First-principles data

When the (10-10) surface plane of PdY2As2 in P63mc (11.0 Å thick film) is calculated with r2SCAN+D3(BJ), the surface energy is 1.82 J/m2.

When Ag (Fm-3m) is measured, the mean surface energy is 1.14 J/m² (crystal-vapour). We ran HSE06 on the (311) surface of Ag in Fm-3m (9.8 Å film) (remark: doubtful: it includes the strain energy of another functional's geometry) and found that its surface energy is 0.88 J/m2.

We ran PET-OMat-S+D3(BJ) (machine-learned potential) on the (001) surface plane of PdCs2H2 in Pnnm (16.3 Å thick film) and found that its surface energy is 0.25 J/m2.

We ran r²SCAN on the (010) surface plane of arsenopyrite-type FeAsSe (8.7 Å thick film) and found that its surface energy is 1.13 J/m2.

We ran rMS-RPBEl on the (001) surface plane of InCuAu in I4/mmm (6.8 Å thick film) (remark: doubtful: it includes the strain energy of another functional's geometry) and found that its surface energy is 0.67 J/m2.

We ran LDA on the (001) surface plane of HfMgSb in P4/nmm (14.7 Å thick film) (remark: doubtful: it includes the strain energy of another functional's geometry) and found that its surface energy is 0.70 J/m2.

We ran r2SCAN+SOC on the (110) surface plane of Al8Cu3Ag2 in Cmmm (13.7 Å thick film) and found that its surface energy is 1.14 J/m2.

When the (110) surface plane of MgBaGe in P213 (5.1 Å thick film) is calculated with PBEsol, the surface energy is 0.56 J/m2.

We ran HSE06 on the (101) surface of WNi3Zn2 in P4/mmm (10.3 Å film) (remark: doubtful: it includes the strain energy of another functional's geometry) and found that its surface energy is 2.32 J/m2.

We ran PET-OMat-S (machine-learned potential) on the (110) surface plane of Ir2TaTi in P4/mmm (6.1 Å thick film) and found that its surface energy is 2.41 J/m2.

When the (100) surface of CuClI in P-1 (12.1 Å film) is calculated with HSE06 (remark: doubtful: it includes the strain energy of another functional's geometry), the surface energy is 0.24 J/m2.

When the (110) surface plane of Zn2AuNi3 in P4/mmm (4.0 Å thick film) is calculated with PET-OMat-S (machine-learned potential), the surface energy is 1.27 J/m2.

We ran PBEsol on the (11-20) surface of In3AlSb4 in P3m1 (4.5 Å film) and found that its surface energy is 0.38 J/m2.

We ran PBEsol on the (11-20) surface plane of NbZr3C2N2 in R-3m (8.1 Å thick film) and found that its surface energy is 3.18 J/m2.

We ran PET-MAD-S 1.6 (machine-learned potential) on the (100) surface plane of GaAg2BS4 in I-4 (11.0 Å thick film) and found that its surface energy is 0.69 J/m2.

We ran r²SCAN on the (010) surface plane of Fe2CuS3 in Pnma (4.8 Å thick film) and found that its surface energy is 0.78 J/m2.